compound	space group	system	functional	remark	result	expt.
FeIn2S4	#141	point defect Br_S, 1 in every 16 substituted	DFT (PBEsol)	-	substitution energy -0.11 eV	-
CuSnO2	#99	two-dimensional structure, number of layers: 3	PBE+D3(BJ)	doubtful	work function φ 5.14 eV	-
Sc2InAl3N6	#157	-	PET-OMat-S+D3(BJ) (machine-learned potential)	without LO-TO splitting	ω_max(Γ) 705 cm⁻¹	-
TiNbAl6	C2/m	neutral Nb-on-Al antisite (next to 8 Al, 3 Nb and 1 Ti), 24-atom cell	DFT-LDA	-	DOS near E_F (about ±0.4 eV) 0.375 states/eV per atom	-
PdSeS	P213	-	SevenNet-0 (machine-learned potential)	-	volume 18.7 Å³ per atom	-
Mg2Zn3O5	#160	point defect Ga_Zn (site 3 of 3), 11.1% Ga-doped	DFT (PBEsol)	-	a-axis length 3.239 angstrom; unit-cell parameter c 39.53 angstrom; mean distance between the dopant and its 4 nearest neighbours 1.893 angstrom; change in cell volume per atom 0.823 %	-
IrO2	#136	point defect Ga_Ir, 1 in every 8 substituted	DFT (PBEsol)	-	DOS near E_F (about ±0.4 eV) 0.450 states/eV per atom	-
RbSO2F(001) surface	#11	slab thickness = 20.4 Å	PBE0@PBE	-	ionization potential 7.74 eV	-
2H-WSe2	P63/mmc	As substituting for Se, 1 in 16	rev-vdW-DF2	-	substitution energy 1.50 eV	-
Hf3WC4	R-3m	-	DFT (PBE)	-	a-axis length 3.236 angstrom; unit-cell parameter c 31.70 angstrom	-
silver subfluoride (Ag2F)	-	-	r²SCAN+SOC	doubtful: it includes the strain energy of another functional's geometry	formation enthalpy -0.84 eV per atom	formation enthalpy = -211 kJ/mol (298.15 K)
SnGe2SeTe2	#156	-	PET-OMAD-S (machine-learned potential)	-	G_VRH 24.83 GPa; VRH-averaged elastic modulus E 61.70 GPa; c11 80.42 GPa; c12 20.97 GPa; c13 27.91 GPa; c33 50.62 GPa	-
InSbSeTe2	R3m	sheet, 1 layer	MACE-MPA-0+D3(BJ) (machine-learned potential)	-	cleavage energy 0.48 J m-2	-
AlInN2	R3m	(11-20) surface, 6.6 Å film	DFT (PBEsol)	-	calculated energy gap 1.02 eV	Al0.5In0.5N (alloy, wurtzite, P63mc): optical gap = 2.56 eV (film, sputtered on sapphire, degenerate n-type 10^20-10^21 cm-3, Burstein-Moss shifted)
Zr3GeSi2N8	#6	-	DFT (PBE)	doubtful	harmonic mean of the directional hole effective masses 1.534 m0	-
ScLaBiFeO6	#146	-	PBE+U	not the ground state; doubtful	electron effective mass 2.71 m0	-